First-principles data

Q: What does DFT (r2SCAN) give for H on the O site (3-fold site) in M-type lutetium tantalate [C2/c] (with 12.5% hydrogen)?
A: The total spin magnetic moment of the cell is 1 μ_B and the max. atomic spin moment m_s is 0.619 μ_B.